Formula & Symmetry & Functional & DOS within ~0.4 eV of E$_F$ [states/eV per atom] & Degree of spin polarisation around E$_F$ [%] & Maximum local spin moment [μ_B] \\
\hline
ScNi9In2 & C2/m & DFT-r2SCAN & 0.924 & -40.07 & 0.480 \\